Computed values

GW (G0W0 from r²SCAN) run on Sc3In3WO12 [R3] finished: calculated direct band gap = 4.818 eV
DFT-HSE06 run on ordered BaSn0.75Ge2.25 [Cm], +1.6% strain along [001], no Poisson relaxation finished: calculated bandgap energy = 0.00 eV